LAK on r2SCAN geometries run on Ga-Zn-O in the amorphous phase (Ga:Zn at. ratio 1:1), Ga atom (bonded to 4 O; 2.96 Å from the defect) at interstitial H (charge -1; as a hydroxyl; nearest metals Zn at 2.6 Å, Ga at 2.6 Å, Zn at 2.7 Å, Zn at 2.8 Å and Ga at 2.9 Å) (remark: such values missed their lab check; a learned potential made the glass; metals trap two of the electrons) finished: quadrupole coupling C_Q of ⁷¹Ga = -23.9 MHz
PBEsol on HSE06 geometries run on rutile SnO2 (space group P42/mnm), Ni on Sn's site, charge +1, spin 1/2, about C2v symmetry, nucleus: Ni with 6 O at 1.85 to 1.93 Å, part of the defect, 1.93 Å from the atom with the most spin (remark: not checked against measurements) finished: quadrupole coupling eQVzz/h of ⁶¹Ni = -1.60 MHz
LAK on r2SCAN geometries run on a-In–Ga–Zn–O with cation ratio In:Ga:Zn = 2:1:1, Ga atom (bonded to 4 O; 3.46 Å from the defect) at interstitial H (charge -1; as H on metal; nearest metals In at 1.8 Å, Ga at 1.9 Å, Ga at 2.7 Å, Ga at 3.2 Å and In at 3.2 Å) (remark: such values missed their lab check; a learned potential made the glass; the structure isn't a minimum in HSE06; usually not the lowest form at this charge; includes a lasting rearrangement of the glass; the sign means little, as η is near 1) finished: quadrupole coupling C_Q of ⁷¹Ga = -21.5 MHz
r2SCAN+rVV10 run on β-Si3N4(0001) with 6.0 NH2 and 6.0 NH per nm², etch step (*N)2HfF2 + HF(g) + H2O(g) → (*N)HfF3 + *NH + H2O(g) (HF breaking the Hf-N back bond, with H2O as the proton's relay; once the site has reacted with 1 HF; Hf in place of the reacting Si atom; the site also has a dative bond to *NH; the site also has a dative bond to *NH2), 1.50 nm² cell (remark: not checked against measurements; a proton is already shared or passed in the adsorbed state) finished: co-adsorption energy of both molecules before reaction (negative if bound) = -1.59 eV
LAK ΔSCF on r2SCAN geometries run on W(110)/m-HfO₂(010)/W(110) stack with 5.6 extra O atoms per nm², Hf atom (bonded to 6 O at 1.96 to 2.61 Å; 2.8 Å from the defect's centre; 2.8 Å into the monoclinic HfO2(010) from the electrode's outer plane) at an O vacancy (3.9 Å into the monoclinic HfO2(010) from the electrode's outer plane) in a stack (remark: atoms' shifts narrowly missed their lab check; one small model of the interface; includes a wider rearrangement of the stack; a final state screened by an electron from the metal, up to 1 eV under the poorly screened one; the oxide's binding energies are probably too high) finished: difference of the Hf 4f binding energy from that of gaseous HfF4 (the solid's counted from the Fermi level, and the gas's from the vacuum level) = -9.28 eV
ωB97M-V//ωB97X-D3(BJ) run on gaseous BCl(hfac), name: chloro(hexafluoroacetylacetonato)boron (remark: not checked against measurements) finished: adiabatic ionization energy = 7.89 eV
optB88-vdW//rev-vdW-DF2 run on SiCl₄ on Co/Si-terminated CoSi(100) with preadsorbed acac (2.6 nm⁻²), 1.56 nm² cell, acac: acetylacetonate (remark: the same calculation in rev-vdW-DF2 missed its lab check on clean surfaces) finished: adsorption energy (negative if bound) = -0.61 eV
harmonic transition-state theory on optB88-vdW//rev-vdW-DF2 run on reaction Ni(tmeda)(C2H5)Cl* → Ni(tmeda)(C2H4)Cl* + H* on Al-terminated Ni2Al3(10-11), tmeda: tetramethylethylenediamine (remark: the same calculation in rev-vdW-DF2 missed its lab check on barriers; a bond is so stretched that an adsorbate may be little more than its pieces; a pose with a barely broken bond is lower; further bonds break past the saddle) finished: log10 of the forward rate constant in s⁻¹ (200 °C) = -2.1, log10 of the forward rate constant in s⁻¹ (300 °C) = 0.5, log10 of the forward rate constant in s⁻¹ (400 °C) = 2.3
hybrid DFT (HSE06) run on beta-gallium oxide (space group C2/m), Ca on the Ga site (Ca_{Ga}), charge 0, spin 1/2, on the Ga site with 6 O at a mean 2.00 Å, about C1 symmetry, nucleus: Ga with 4 O at 1.81 to 1.91 Å, 1.91 Å from the atom with the most spin (remark: the isotropic part lacks core polarization) finished: principal ⁶⁹Ga hyperfine value (smallest in size) = -69.9 MHz, principal ⁶⁹Ga hyperfine value (middle in size) = -74.6 MHz, principal ⁶⁹Ga hyperfine value (largest in size) = -76.8 MHz
HSE06 on r2SCAN geometries (VASP) run on boron phosphide (space group F-43m), beryllium on a boron site at a coherent twin boundary (CTB) on (111), a rotation twin, charge -1, relative to its site in the bulk on the polar fault's lower-energy side (remark: not checked against measurements; uncertain by about 0.005 eV from the potential step across the fault) finished: site energy (1.0 Å from the fault's middle towards the anion face, in hexagonal stacking) = -0.027 eV, site energy (1.6 Å from the fault's middle towards the cation face, in cubic stacking) = -0.049 eV
RPBE//rev-vdW-DF2 run on SiH3Cl adsorbed on Ru/Si-terminated CsCl-type RuSi(110) precovered with 2.1 tmm per nm², 0.97 nm² cell, tmm: trimethylenemethane (remark: the same calculation in rev-vdW-DF2 missed its lab check on clean surfaces; it may split as it lands) finished: adsorption energy (negative if bound) = -0.84 eV
HSE06-D3(BJ) on r2SCAN+rVV10 geometries run on a parallel bilayer of CdI2-type ZnCl2 on PtS2 in AbC BcA stacking, sites lettered from the bottom, anions in capitals, strained to a common lattice (remark: not checked against measurements; sensitive to the layer spacing, which this method didn't relax) finished: energy relative to AbC AbC stacking = 2.76 meV per unit cell
optB86b-vdW on r2SCAN geometries run on MoSi2 (space group I4/mmm), Rh migration by the vacancy mechanism, on Mo's site, paired with a vacancy of Mo (remark: not checked against measurements; may not be converged with the cell's size) finished: solute-vacancy binding energy (positive if they attract) = 0.17 eV
LAK on r2SCAN geometries run on Zn-substituted AlAs (F-43m, 3.12% Zn occupancy on the Al site, 6.8×10²⁰ cm⁻³), periodic array of neutral dopants, at the undoped r2SCAN lattice, no spin-orbit coupling (remark: the same calculation in HSE06 missed its lab check) finished: optical effective mass of the holes = 0.575 m_e, unscreened plasma energy = 1.28 eV
hybrid DFT (HSE06) run on monoclinic hafnium oxide, Ba–F complex (Ba_{Hf}–F_{O}), charge 0, spin 1/2, on the O site with 3 Hf at a mean 2.08 Å, about C1 symmetry, nucleus: Hf with 8 O at 2.04 to 2.88 Å, 2.16 Å from the atom with the most spin (remark: this charge is never the stable one; the isotropic part lacks core polarization) finished: principal ¹⁷⁷Hf hyperfine value (smallest in size) = -9.14 MHz, principal ¹⁷⁷Hf hyperfine value (middle in size) = -9.52 MHz, principal ¹⁷⁷Hf hyperfine value (largest in size) = -10.9 MHz
PBE0-D3(BJ)/SMD//B3LYP-D4 run on the aqueous cleavage of the Ge-Si bond of Ge(OH)F2-SiH3 (a cluster model of SiGe) by HF2⁻, 3 further explicit waters, etchant at 1 mol/L, an alternative to the lowest path found, associative path (remark: this method missed its lab check; rough, as a constrained structure stands in for a saddle; ωB97M-V's barriers for Ge and SiGe are far above those from measured etch rates) finished: Gibbs energy barrier at 25 °C (largest rise from the reactants or any minimum reached first) = 158.0 kJ/mol
r2SCAN-D4/SMD//B3LYP-D4 run on aqueous Si-O scission with H₂O₂ as the etching species (no O-O cleavage, SiF₃-OSi(OH)₃ cluster for SiO₂), 3 further explicit waters, etchant at 1 mol/L, associative path (remark: this method missed its lab check) finished: Gibbs energy of the third intermediate relative to the separated reactants (adduct, 25 °C) = 33.6 kJ/mol, Gibbs energy of the fourth transition state relative to the separated reactants (Si-O breaks and H transfer, 25 °C) = 43.7 kJ/mol, Gibbs energy of the product complex relative to the separated reactants (25 °C) = 37.8 kJ/mol
r2SCAN+rVV10 run on perovskite SrZrO₃ with 1 Zr replaced by Y and 1 O by F in a supercell of 8 formula units, lowest arrangement found, stress-free, space group P1 (remark: not checked against measurements) finished: effective coordination number of Zr = 5.9, largest displacement of Zr from its ideal site = 0.13 Å, mean bond length of Y = 2.204 Å, shortest bond of Y = 2.161 Å, effective coordination number of Y = 5.9, largest displacement of Y from its ideal site = 0.07 Å
rev-vdW-DF2 run on CH₃OH* → CH₂OH* + H* on acac-precovered Ir(111) (1.9 acac/nm²), 1.61 nm² cell, acac: acetylacetonate (remark: this method missed its lab check on clean surfaces' barriers; the clean surface's cell may differ in width) finished: energy of the transition state less that on the clean surface, both relative to the gas = -0.15 eV
BEEF-vdW on rescaled rev-vdW-DF2 geometries run on nitrogen outdiffusion at silicon-terminated tetragonal WSi₂(112), the most weakly bound atom of an adsorbed layer of 9.7 N atoms/nm² (8 per cell), with the others left on the surface, from its most stable site up to 2.15 Å deep to that on the surface (remark: not checked against measurements; the layer reconstructs the surface, and other reconstructions may be lower; the highest saddle may be that of a move along the surface) finished: overall barrier (without zero-point energy) = 0.96 eV
rev-vdW-DF2 run on α-cristobalite SiO₂(101) slab bearing 4.9 single silanols (≡Si-OH) per square nanometer of surface, band of the skeletal bend at C bonded to O and Ru (mixed with the skeletal bend at Ru bonded to seven C and O; the 3rd highest in wavenumber of 3 such; one mode per cell) at the reacting site before the step O-Ru(C5H5)(CO)2* + H2O → O-Ru(OH)(CO)2* + CpH (earlier: RuCpEt(CO)2 binds at O-H and loses Et as C2H6), 1.6 nm² cell (remark: such values missed their lab check in r2SCAN+rVV10) finished: harmonic wavenumber = 435 cm-1
hybrid DFT (HSE06) run on gallium nitride, Fe–In complex (Fe_{Ga}–In_{Ga}), charge 0, spin 5/2, about Cs symmetry, nucleus: Ga with 4 N at 1.94 to 1.95 Å, 3.17 Å from the atom with the most spin, mean of 2 alike (remark: the isotropic part lacks core polarization) finished: isotropic ⁶⁹Ga hyperfine coupling a = 6.07 MHz, axial ⁶⁹Ga hyperfine coupling b (A∥ = a + 2b) = 0.92 MHz
hybrid DFT (HSE06) run on bixbyite In2O3 (space group Ia-3), Mo on In's site, charge +1, spin 1, on the In site with 6 O at a mean 2.19 Å, about C2 symmetry, nucleus: O with 1 Mo at 2.01 Å and 3 In at 2.24 to 2.30 Å, 2.01 Å from the atom with the most spin, mean of 2 alike finished: isotropic ¹⁷O hyperfine coupling a = 1.21 MHz, axial ¹⁷O hyperfine coupling b (A∥ = a + 2b) = -2.78 MHz, net spin on the atom (in its Voronoi cell) = 0.042 electrons, net p spin on the atom (in its PAW sphere) = 0.003 electrons
r2SCAN+rVV10 run on bare bixbyite Y2O3(111), reaction YCl3* + N2H4(g) → YCl3(N2H4)* at a top Y atom (originally bonded to 5 O), 1.94 nm² cell (remark: not checked against measurements; a state may be metastable) finished: reaction energy of the ligand's uptake = -0.63 eV